{"compound": "CdHgSeTe", "space_group": "Pmm2, no. 25", "method": "r2SCAN meta-GGA", "frequency of the lowest Γ-point optical mode (negative values denote imaginary frequencies) [cm-1]": 20.04, "mean phonon thermal conductivity κph at a temperature of 300 K [W/(m·K)]": 0.919, "average κL at 300 K (isotopically pure) [W/(m·K)]": 0.922}
{"compound": "vacancy-ordered double perovskite caesium hafnium chloride", "method": "DFT-LDA", "frequency of the lowest Γ-point optical mode (negative values denote imaginary frequencies) [cm-1]": 57.43}
{"compound": "alpha-cristobalite silicon(IV) oxide", "space_group": "P4₁2₁2, no. 92", "system": "+2% equibiaxial strain in (100)", "method": "r2SCAN meta-GGA", "frequency of the lowest Γ-point optical mode (negative values denote imaginary frequencies) [cm-1]": 36.84}
{"compound": "CoAgTe4", "space_group": "P2/m", "system": "at 1 GPa", "method": "HSE06 hybrid DFT", "frequency of the lowest Γ-point optical mode (negative values denote imaginary frequencies) [cm-1]": 62.02}
{"compound": "Pt₂Ta", "space_group": "Cmcm, no. 63", "system": "under uniaxial strain of -0.75% in the [100] direction", "method": "r2SCAN meta-GGA", "frequency of the lowest Γ-point optical mode (negative values denote imaginary frequencies) [cm-1]": -32.95}
{"compound": "Ca₄GeS₅", "space_group": "I4, no. 79", "system": "at 2 gigapascals", "method": "r2SCAN meta-GGA", "frequency of the lowest Γ-point optical mode (negative values denote imaginary frequencies) [cm-1]": 67.41, "average ε∞": 5.832, "n∞ (orientational average)": 2.415, "Δn (ne − no)": 0.028}
{"compound": "AgGa7", "space_group": "Fm-3m", "method": "r2SCAN meta-GGA", "frequency of the lowest Γ-point optical mode (negative values denote imaginary frequencies) [cm-1]": 17.81}
{"compound": "Ta5W2", "space_group": "R-3m", "method": "EAM (force field)", "frequency of the lowest Γ-point optical mode (negative values denote imaginary frequencies) [cm-1]": 98.20}
{"compound": "AlGaN₂", "space_group": "I-42d, no. 122", "system": "-0.75% equibiaxial strain in (001)", "method": "DFT (PBEsol)", "frequency of the lowest Γ-point optical mode (negative values denote imaginary frequencies) [cm-1]": 211.3, "mean phonon thermal conductivity κph at a temperature of 300 K [W/(m·K)]": 96.19, "lattice thermal conductivity perpendicular to the c axis at 300 K [W/(m·K)]": 93.85, "κph ∥ c at 300 K [W/(m·K)]": 100.9, "average κL at 300 K (isotopically pure) [W/(m·K)]": 101.2}
{"compound": "BiCd₃ClI₂", "space_group": "Pm, no. 6", "method": "r2SCAN meta-GGA", "frequency of the lowest Γ-point optical mode (negative values denote imaginary frequencies) [cm-1]": 13.57}
{"compound": "Fr₂I₂K₂O", "space_group": "I4/mmm, no. 139", "method": "r2SCAN+D3(BJ)-ATM", "frequency of the lowest Γ-point optical mode (negative values denote imaginary frequencies) [cm-1]": 26.57, "average ε∞": 3.053, "n∞ (orientational average)": 1.747}
{"compound": "CuLi₂", "space_group": "I4/mmm, no. 139", "system": "constrained to the Ag₂Cu lattice", "method": "HSE06 hybrid DFT", "frequency of the lowest Γ-point optical mode (negative values denote imaginary frequencies) [cm-1]": 218.8}
{"compound": "Cd₂PbTe₃", "space_group": "Cc, no. 9", "method": "DFT (PBEsol)", "frequency of the lowest Γ-point optical mode (negative values denote imaginary frequencies) [cm-1]": 16.77, "average ε∞": 9.540, "n∞ (orientational average)": 3.089}
{"compound": "NbO₆SnTa", "space_group": "Cm, no. 8", "system": "+0.5% equibiaxial strain in (001)", "method": "DFT (PBEsol)", "frequency of the lowest Γ-point optical mode (negative values denote imaginary frequencies) [cm-1]": -70.97}
{"compound": "Br₃CsRb₂", "space_group": "P-3m1, no. 164", "system": "constrained to the CsRb₂Cl₃ lattice", "method": "PET-MAD-S 1.6 (machine-learned potential)", "frequency of the lowest Γ-point optical mode (negative values denote imaginary frequencies) [cm-1]": 56.02}
{"compound": "F₆ScTl", "space_group": "R-3, no. 148", "system": "at 15 gigapascals", "method": "HSE06 hybrid DFT", "frequency of the lowest Γ-point optical mode (negative values denote imaginary frequencies) [cm-1]": 33.55}
{"compound": "S₂Te₂TiW", "space_group": "P3m1, no. 156", "method": "HSE06+D3(BJ)", "frequency of the lowest Γ-point optical mode (negative values denote imaginary frequencies) [cm-1]": 34.50}
{"compound": "Ir3In", "space_group": "I4/mmm", "method": "DFT (PBEsol)", "frequency of the lowest Γ-point optical mode (negative values denote imaginary frequencies) [cm-1]": 120.3, "phonon contribution to the basal-plane electrical resistivity at 300 K [μΩ cm]": 30.09, "c-axis electron-phonon resistivity at 300 K [μΩ cm]": 65.59, "electron-phonon coupling constant λ": 0.346, "electronic mean free path at T = 300 K [nm]": 7.112}
{"compound": "TlSbF4", "space_group": "C2", "system": "-1% biaxial strain in the (001) plane", "method": "HISS", "frequency of the lowest Γ-point optical mode (negative values denote imaginary frequencies) [cm-1]": 40.02}
{"compound": "Li₂Na₂O₄Sn", "space_group": "C2/m, no. 12", "system": "under uniaxial strain of +3% in the [100] direction, other dimensions fixed", "method": "r2SCAN meta-GGA", "frequency of the lowest Γ-point optical mode (negative values denote imaginary frequencies) [cm-1]": 150.6, "average ε∞": 2.942, "n∞ (orientational average)": 1.715}
{"compound": "W5Ru3", "space_group": "P4/mmm", "method": "MACE-MPA-0 (machine-learned potential)", "frequency of the lowest Γ-point optical mode (negative values denote imaginary frequencies) [cm-1]": 47.36}
{"compound": "selenious anhydride", "space_group": "P4₂/mbc, no. 135", "system": "-1% equibiaxial strain in (001)", "method": "MACE-MPA-0+D3(BJ) (machine-learned potential)", "frequency of the lowest Γ-point optical mode (negative values denote imaginary frequencies) [cm-1]": 27.38}
{"compound": "BiIn₂Pt₄SbTi₄", "space_group": "I-4, no. 82", "system": "under uniaxial strain of +3% in the [110] direction", "method": "r2SCAN meta-GGA", "frequency of the lowest Γ-point optical mode (negative values denote imaginary frequencies) [cm-1]": 71.17}
{"compound": "CaLa₂Li₃", "space_group": "P4/mmm, no. 123", "method": "HISS", "frequency of the lowest Γ-point optical mode (negative values denote imaginary frequencies) [cm-1]": 46.49}
{"compound": "anti-CdI2-type Ti2O", "space_group": "P-3m1", "system": "-1% uniaxial strain along [1-100]", "method": "GFN1-xTB (tight binding)", "frequency of the lowest Γ-point optical mode (negative values denote imaginary frequencies) [cm-1]": 154.6}
{"compound": "carbon bisulfide", "space_group": "R-3c, no. 167", "system": "at 4 gigapascals", "method": "HSE06+D3(BJ)", "frequency of the lowest Γ-point optical mode (negative values denote imaginary frequencies) [cm-1]": 28.77}
{"compound": "Ga2AlAs3", "space_group": "Pmm2", "method": "r2SCAN meta-GGA", "frequency of the lowest Γ-point optical mode (negative values denote imaginary frequencies) [cm-1]": 60.14, "mean phonon thermal conductivity κph at a temperature of 300 K [W/(m·K)]": 33.06, "average κL at 300 K (isotopically pure) [W/(m·K)]": 33.63}
{"compound": "F₃GeLi", "space_group": "R3m, no. 160", "method": "DFT (PBEsol)", "frequency of the lowest Γ-point optical mode (negative values denote imaginary frequencies) [cm-1]": 128.5, "mean phonon thermal conductivity κph at a temperature of 300 K [W/(m·K)]": 1.922, "lattice thermal conductivity perpendicular to the c axis at 300 K [W/(m·K)]": 2.125, "κph ∥ c at 300 K [W/(m·K)]": 1.517, "average κL at 300 K (isotopically pure) [W/(m·K)]": 1.930}
{"compound": "LaLu2In3", "space_group": "P4/mmm", "method": "PET-OMat-S (machine-learned potential)", "frequency of the lowest Γ-point optical mode (negative values denote imaginary frequencies) [cm-1]": 56.46}
{"compound": "NiRu₅", "space_group": "P4/mmm, no. 123", "system": "constrained to the Fe₅Ni lattice", "method": "PET-OMat-S (machine-learned potential)", "frequency of the lowest Γ-point optical mode (negative values denote imaginary frequencies) [cm-1]": 117.1}
{"compound": "CoSiTa₄", "space_group": "I422, no. 97", "system": "under uniaxial strain of +1.6% in the [110] direction, other dimensions fixed", "method": "DFT (PBEsol)", "frequency of the lowest Γ-point optical mode (negative values denote imaginary frequencies) [cm-1]": 88.58}
{"compound": "Ba₂Ge₃Rh₂Si₃", "space_group": "C2, no. 5", "system": "under uniaxial strain of -1.5% in the [001] direction", "method": "PET-OMAD-S (machine-learned potential)", "frequency of the lowest Γ-point optical mode (negative values denote imaginary frequencies) [cm-1]": 78.67}